Calculated properties

When Y2VAs2O2 (space group P-6m2, no. 187) (at 2.5 GPa) is calculated with optB88-vdW, the net magnetic moment μ is 0.29 μB per atom. We ran DFT (PBEsol) on the Pd-Ni compound PdNi6 (space group Immm, no. 71) (+1.6% biaxial strain in the (010) plane) and found that its net magnetic moment μ is 0.60 μB per atom. We ran DFT (PBEsol) on CrMnP2 (chromium manganese phosphide) (space group Pnnm, no. 58) and found that its net magnetic moment μ is 0.13 μB per atom. When siderite (FeCO3) (space group R-3c) (on the lattice of MnCO3) is calculated with DFT (PBEsol), the net magnetic moment μ is 0.00 μB per atom. We ran r2SCAN meta-GGA on the Fe-Pd-Mn compound Fe2PdMn (space group P3m1, no. 156) (+2% biaxial strain in the (0001) plane) (remark: not the ground state) and found that its net magnetic moment μ is 2.37 μB per atom. We ran DFT (PBE) on Mn4Co11Ge5 (manganese cobalt germanide) (space group R-3m, no. 166) and found that its net magnetic moment μ is 1.20 μB per atom. When γ-nickel orthosilicate (+2.4% biaxial strain in the (111) plane, other dimensions held) is calculated with AM05, the net magnetic moment μ is 0.57 μB per atom. We ran r²SCAN+rVV10 on MnPtAgGa (space group F-43m) and found that its net magnetic moment μ is 1.04 μB per atom.